Simulation summary

Within PBEsol, Reuss's bound at 300 K, cubic Sc2MgIn [Fm-3m] is found to have a Reuss lower bound on the bulk modulus at T = 300 K from GGA-PBEsol of 62.3 GPa.
Within r²SCAN, tetragonal Li2CaSiTe4 [I-42m] is found to have a formation energy of -0.9 eV per atom.
monoclinic CoF3 [C2/c] was studied in r2SCAN+U, where its net spin moment equals 0.0 μB per atom.
Within r2SCAN+U, FeSbF6 [R-3] is found to have a formation energy of -2.5 eV per atom.
monoclinic Cs2KSc3Hf2S10 [Cm] was studied in HSE06, where its calculated Eg (direct) equals 3.05 eV.
rhombohedral ScAlF6 [R-3] was studied in HSE06, where its calculated band-gap energy equals 9.4 eV.
hexagonal LaPtIn [P-62m] was studied in r²SCAN, where its logarithmic moment ω_log of the Eliashberg spectral function at the r2SCAN level equals 9.8 meV, its London magnetic penetration depth of the defect-free crystal from r2SCAN equals 77 nm, its ξ0 (clean limit) equals 196 nm, its superconducting gap variation over the Fermi surface (r2SCAN) equals 21 % and its λ⟨ω²⟩ (r2SCAN) equals 75 meV².
hexagonal ThCoAl [P-62m] was studied in r²SCAN, where its phonon-limited resistivity at 300 K along the most conductive direction (r2SCAN) equals 30.55 μΩ cm, its ratio of the largest to the smallest principal resistivity calculated with r2SCAN equals 2.51, its phonon-limited resistivity at 77 K from the Ziman formula (r2SCAN) equals 9.48 μΩ cm, its temperature coefficient of resistivity (TCR) due to electron-phonon scattering at 300 K equals 0.35 % per K, its r2SCAN Drude scattering time τ at 300 K equals 9.0 fs and its ħω_p (r²SCAN) equals 3.26 eV.